1. FeCo$_{3}$ [No. 225]: PBE volume per atom 11.2 Å³ per atom